silver indium fluoride (Ag7InF12) (space group R-3, No. 148)
functional: r2SCAN
crystallographic density Dx: 6.04 g/cm³

Sc4Mg3Ag (space group P4/mmm)
functional: r2SCAN
reflectivity at 450 nm: 54 %
reflectivity at 550 nm: 55 %
reflectivity at 633 nm: 54 %
reflectivity at 650 nm: 54 %

cobalt thorium fluoride (CoThF6) (space group R-3, No. 148)
functional: r2SCAN+U
cell volume per atom: 16.0 Å3/atom

Rb5InS4 (space group P21/m)
functional: r2SCAN+rVV10
cell volume per atom: 33.3 Å3/atom

FrRh(SO4)2 (space group P-1, No. 2)
functional: r2SCAN shifted to the HSE06 gap
energy at which direct absorption first reaches 1 per micrometre: 3.81 eV
computed absorption onset relative to the band gap: 0.21 eV
energy at which direct absorption first reaches 10 per micrometre: 3.92 eV
direct contribution to the absorption coefficient at 589 nm: 0.00 per μm
theoretical maximum power conversion efficiency of a 0.5 μm thick solar cell from direct absorption: 0.2 %

Ba2SrZn2Ga2 (space group R-3m)
functional: r2SCAN+rVV10
G-modulus: 8.9 GPa
tensile modulus: 23.0 GPa
Poisson ratio: 0.29
crystallographic density Dx: 4.67 g/cm³
bulk modulus B: 14.7 GPa
universal anisotropy factor AU: 7.4

cesium tantalum sulfide (CsTaS3) (space group Pnma, No. 62)
functional: r2SCAN+rVV10
principal EFG component Vzz at the Cs site: -2.00 ×10²¹ V/m²
asymmetry parameter of the electric field gradient at Cs: 0.80
abs(CQ) for Cs: 0.166 MHz
highest nuclear quadrupole resonance frequency of cesium: 0.033 MHz
principal EFG component Vzz at the Ta site: 19.2 ×10²¹ V/m²
asymmetry parameter of the electric field gradient at Ta: 0.07

sodium strontium bromide (Na2SrBr4) (space group Imma, No. 74)
functional: r2SCAN+SOC
r2SCAN band gap with spin-orbit coupling: 4.87 eV

chromium vanadium sulfide (CrV2S6) (space group P2/c, No. 13)
functional: r2SCAN+rVV10
band gap pressure coefficient: -52.5 meV/GPa
computed hydrostatic deformation potential of the gap (dE_g/dlnV): 1.67 eV
logarithmic volume derivative of the magnetic moment: 0.48
bulk modulus B: 31.9 GPa

La-Pd-Ga compound LaPd2Ga (space group Pnma, No. 62)
functional: r2SCAN
color coordinate L*: 78
a*: 0.00
b* coordinate in CIELAB colour space: 4
chroma in the CIE L*a*b* colour space: 4

Pd6GeBi2 (space group Immm, No. 71)
functional: r2SCAN
Bi 6s electron count per atom (filled states): 1.7
barycentre of the filled part of the Bi 6s band referenced to the Fermi energy: -11.43 eV
Bi 6p electron count per atom (filled states): 3.1
barycentre of the filled part of the Bi 6p band referenced to the Fermi energy: -3.75 eV

radium niobium oxide (RaNbO3) (space group Pm-3m, No. 221)
functional: r2SCAN
unscreened Drude plasma energy: 4.55 eV
position of the lowest plasmon resonance: 2.09 eV
width of the transparency window above the plasmon: 2.51 eV
−ε1/ε2 at 633 nm: 2.6
solar absorptance αs (opaque): 40 %
VLT (10 nm film): 98 %